Crystal	Case	Functional	Remark	Result
second intermediate in the aqueous oxidation of the Ge-Te bond of GeH2(OH)-TeGeH3 (a cluster model of GeTe) by H2O2	3 further explicit waters, etchant at 1 mol/L, multistep oxidation; at this point: with the bond whole after the oxidant has split	B3LYP-D4/C-PCM	-	Ge(central)–Te(leaving) bond length 2.673 Å
GeH₂(OH)-TeGeH₃ (solvent: water)	unreacted, with the bond to be attacked shown as a dash	B3LYP-D4/C-PCM	-	Ge(central)–Te(leaving) bond length 2.576 Å
the first transition state in the aqueous oxidation of the Ge-Te bond of GeH2(OH)-TeGeH3 (a cluster model of GeTe) by H2O2	3 further explicit waters, etchant at 1 mol/L, multistep oxidation; at this point: Te-O forms, O-O breaks and H transfer	B3LYP-D4/C-PCM	-	Ge(central)–Te(leaving) bond length 2.606 Å; magnitude of the unstable-mode frequency 476 1/cm
the second transition state in the aqueous oxidation of the Ge-Te bond of GeH2(OH)-TeGeH3 (a cluster model of GeTe) by Br2	3 further explicit waters, etchant at 1 mol/L, multistep oxidation; at this point: Ge-O forms, Ge-Te breaks and Br-Br breaks	B3LYP-D4/C-PCM	the vibrations don't confirm a saddle	Ge(central)–Te(leaving) bond length 2.686 Å; magnitude of the unstable-mode frequency 14 1/cm; internuclear distance of the nascent Ge–O bond 3.433 Å; bond angle between the attacking and departing groups 168 degrees
the first transition state in the aqueous cleavage of the Ge-Te bond of GeH2(OH)-TeGeH3 (a cluster model of GeTe) by HF	3 further explicit waters, etchant at 1 mol/L, associative path; at this point: Ge-F forms and 2 H transfers	B3LYP-D4/C-PCM	-	Ge(central)–Te(leaving) bond length 2.734 Å; magnitude of the unstable-mode frequency 269 1/cm; internuclear distance of the nascent Ge–F bond 2.116 Å; bond angle between the attacking and departing groups 178 degrees